PET-OMAD-S (machine-learned potential) run on Sn4SiGeP8 (space group Pm) finished: cell volume per atom = 24.8 A^3/atom